We ran RPBE on ZrN (zirconium nitride) (space group Fm-3m, No. 225) (in hydrostatic tension) (remark: past the first instability in r2SCAN) and found that its mean stress σm in hydrostatic tension at 20% mean normal strain is 38.1 GPa.

We ran PBEsol on BAs (space group F-43m, No. 216) (in hydrostatic tension) and found that its mean stress σm in hydrostatic tension at 0.8% mean normal strain is 3.19 GPa, its mean stress σm in hydrostatic tension at 2% mean normal strain is 7.38 GPa, its mean stress σm in hydrostatic tension at 4% mean normal strain is 13.0 GPa, its mean stress σm in hydrostatic tension at 6% mean normal strain is 17.0 GPa, its mean stress σm in hydrostatic tension at 8% mean normal strain is 20.0 GPa and its mean stress σm in hydrostatic tension at 10% mean normal strain is 21.9 GPa.